Computed values

MoCoNi₂ (Cmcm), (001)-oriented surface, 6.2 Å film | DFT-r2SCAN | surface energy γ: 2.5 J m⁻²
Ba₂MgS₂I₂ (I4/mmm), point defect Cl_I, 1 in 18 | DFT-r2SCAN | length of lattice vector a: 5.007 Å | unit-cell parameter c: 17.89 Å | mean nearest-neighbor distance d_NN of the dopant site: 2.574 Å | relative change in volume per atom: -0.392 %
NaCNS (Pnma), (010)-oriented surface, 10.0 Å film | DFT-HSE06 | calculated energy gap: 5.2 eV
CdZnO2 (Cmmm), Al substituting for Cd, 1 in 8 | DFT-HSE06 (remark: doubtful: it includes the strain energy of another functional's geometry) | substitution energy: -4.2 eV
Zr6CuTe2 (P-62m), (10-10) surface, 13.1 Å film | DFT-HSE06 | work function Φ: 3.5 eV
Pd₃Zn₂O₈ (C2/m), point defect Pdᵢ⁰, 26-atom cell | DFT-HSE06 | calculated width of the largest electronic gap close to E_F: 0.961 eV | calculated energy gap between occupied and unoccupied states: 0.000 eV
TiV2MoSi2 (Pm) | DFT-PBEsol | average volume per atom: 14 Å³ per atom
K₂Cr₂O₇ (C2/c), point defect S_Cr, 1 in 8 | DFT-r2SCAN | substitution energy: 1.1 eV
Ru2RhPt (P4mm), neutral Ru vacancy (next to 4 Rh and 8 Ru), 32-atom cell, from the pure elements | SG4 (remark: doubtful: it includes the strain energy of another functional's geometry) | defect formation energy: 3.2 eV
filled beta-Mn-type Mo₃Pt₂N, (001)-oriented surface, 8.5 Å film | DFT-PBEsol | work function Φ: 4.7 eV
Sn₂NiF₆ (P-3), (10-10)-oriented surface, 10.1 Å film | PBEsol+U | maximum local spin moment: 1.800 Bohr magnetons
RuO₂ (P4₂/mnm), (100)-oriented surface, 8.9 Å film | DFT-PBEsol | surface energy γ: 1.6 J m⁻²
RuCuZn₂ (Fm-3m) | PET-OMat-S (machine-learned potential) | E_f: 0.0 eV per atom
La₄Fe₄Si₃Ge₅ (Cm) | SevenNet-0 (machine-learned potential) | K_0: 87 GPa
Zr5Te4 (I4/m), Ti substituting for Zr (7-fold site), 1 in 15 | DFT-r2SCAN | density of states within about 0.4 eV of the Fermi energy: 0.648 states/eV per atom
NiSe (P-3m1), sheet, 4 layers | DFT-r2SCAN | density of states within about 0.2 eV of the Fermi energy: 0.838 states/eV per atom
PdCuAl₂ (P4/mmm), point defect Cu_Al⁰, 32-atom cell | r2SCAN+SOC | density of states within about 0.4 eV of the Fermi energy: 0.213 states/eV per atom
Hf₂ZrN (Cmmm), point defect C_N, 1 in 9 | N12 | density of states within about 0.4 eV of the Fermi energy: 0.560 states/eV per atom
Pb₃SnS₂Se₂ (P4/mmm), (110)-oriented surface, 8.9 Å film | DFT-PBEsol | surface energy γ: 0.3 J m⁻²
Fe₃CoNi₃ (R3m), (11-20)-oriented surface, 4.9 Å film | DFT-r2SCAN | surface energy γ: 2.3 J m⁻²
NiCuIn₄, (101) film, about 7 Å thick ({111} on the underlying cubic axes), with Sn for the outermost In | DFT-PBEsol | density of states within about 0.2 eV of the Fermi energy: 0.473 states/eV per atom
Sr₃Ti₂RhO₉ (P-3m1), vanadium substitutional on Ti, 1 in 6 | DFT-PBEsol | density of states within about 0.4 eV of the Fermi energy: 0.261 states/eV per atom | electron spin polarization in an energy window around E_F: -23.30 % | net μ_spin per cell: 1.925 Bohr magnetons | maximum local spin moment: 0.340 Bohr magnetons
HfVSnS₆ (Cm), sheet, 2 layers | rVV10 (remark: doubtful) | work function Φ: 6.1 eV
Pt (I4/mmm), (110) surface, 21.3 Å film | DFT (LDA) (remark: doubtful: it includes the strain energy of another functional's geometry) | surface energy γ: 1.9 J m⁻² [measured: Pt (Fm-3m): mean surface energy 2.28 J/m² (solid at melting point)]
Mg₂GeO₄ (Cmc2₁) | DFT-r2SCAN | E_f: -2.5 eV per atom
Sr₂HfBiO₆ (P2₁/c), (010)-oriented surface, 8.9 Å film | DFT-r2SCAN | surface energy γ: 0.9 J m⁻²
HgP2 (Cm) | PET-OMat-S (machine-learned potential) (remark: without LO-TO splitting) | ω_max(Γ): 510 cm⁻¹
Sc2Zn2O5 (R3m), Pb substituting for Sc (5-fold site), 1 in 8 | DFT-PBEsol (remark: doubtful) | substitution energy: 8.2 eV
BeCdSe₂ (Pmc2₁), (110)-oriented surface, 13.5 Å film | DFT-HSE06 | calculated lowest direct band-gap energy E_dir: 2.764 eV
Nb₂C (P-3m1), point defect Mn_Nb, 1 in 18 | BLYP (remark: doubtful: it includes the strain energy of another functional's geometry) | substitution energy: 1.1 eV
Ca2CuO2Cl2 (I4/mmm), (100) surface, 3.8 Å film | DFT-HSE06 | density of states within about 0.2 eV of the Fermi energy: 0.122 states/eV per atom
Nb3V8Mo (P3m1), Zr substituting for Nb (next to 4 Nb and 12 V), 1 in 9 | DFT-r2SCAN | density of states within about 0.4 eV of the Fermi energy: 0.900 states/eV per atom